DFT results

a single Mo adatom on Cu(100) with Zn in a quarter of its top layer; r2SCAN+rVV10 (remark: not checked against measurements; the added element's arrangement is assumed); lowest hopping diffusion barrier 0.476 eV; E$_{exch}$, barrier for swapping with a top-layer atom 0.742 eV